Calculated properties

Compound, Case, Functional, Remark, "Ar projectile depth at deepest penetration (from the topmost host atom, positive downward) [angstrom]", Closest-approach distance r_min of the projectile to any carbon atom [angstrom], Closest-approach distance r_min of the projectile to any hydrogen atom [angstrom], Closest-approach distance r_min of the projectile to any oxygen atom [angstrom], Closest-approach distance r_min of the projectile to any silicon atom [angstrom]
amorphous SiO2 with 4.1 Si-CH3 per nm², "one impact of a neutral 35 eV Ar atom, incident along the normal, aimed at a point 0.1 Å from the middle of the widest gap between the top atoms, on a line that passes 1.83 Å from O 1.7 Å below the top and 1.53 Å from O 2.5 Å below the top, slab at 0 K", r2SCAN molecular dynamics, "one trajectory, not a mean; a learned potential made the glass", 3.37, 2.98, 2.12, 1.64, 1.67